Simulation summary

ZrTiSb2 (P21)
functional: r2SCAN
Zr 4d orbital occupancy per atom: 3.3
band center ε_4d − E$_F$ of occupied Zr states: -2.18 eV
Ti 3d orbital occupancy per atom: 3.0
band center ε_3d − E$_F$ of occupied Ti states: -1.48 eV
Sb 5s orbital occupancy per atom: 1.6
band center ε_5s − E$_F$ of occupied Sb states: -9.87 eV

Sc2SbSe (R-3m)
functional: r2SCAN
average partial charge on scandium by Bader partitioning: 1.59 e
average partial charge on antimony by Bader partitioning: -1.64 e
average partial charge on selenium by Bader partitioning: -1.53 e

MgAu4Zn2In (R-3m)
functional: r2SCAN
In 5p orbital occupancy per atom: 2.8
band center ε_5p − E$_F$ of occupied In states: -4.08 eV

YCuS$_2$ (Pnma)
functional: r2SCAN
principal EFG component V$_{zz}$ at the Y site: -1.10 ×10²¹ V/m²
Y-site field-gradient asymmetry parameter: 0.41
principal EFG component V$_{zz}$ at the Cu site: -3.06 ×10²¹ V/m²
Cu-site field-gradient asymmetry parameter: 0.09
absolute value of the nuclear quadrupole coupling constant of copper: 16.3 MHz
highest zero-field quadrupole resonance frequency of the Cu nuclei: 8.15 MHz

CaAg2AlS4 (I-42m)
functional: r2SCAN
absolute value of the nuclear quadrupole coupling constant of sulfur: 13.6 MHz
highest zero-field quadrupole resonance frequency of the S nuclei: 7.66 MHz

Nb$_6$SI$_9$ (P-1)
functional: r2SCAN+rVV10
principal EFG component V$_{zz}$ at the S site: 4.34 ×10²¹ V/m²
S-site field-gradient asymmetry parameter: 0.21
absolute value of the nuclear quadrupole coupling constant of sulfur: 7.28 MHz
highest zero-field quadrupole resonance frequency of the S nuclei: 3.66 MHz

KSnO$_2$ (P-1)
functional: HSE06
calculated smallest direct band-gap energy E$_g$,dir: 3.82 eV
calculated band gap with SOC: 3.61 eV
calculated lowest direct energy gap with spin–orbit effects: 3.82 eV

TbFeC$_2$ (Amm2)
functional: r2SCAN
elastic constant C$_{44}$: 122 GPa
elastic constant C$_{55}$: 74.7 GPa
elastic constant C$_{66}$: 80.1 GPa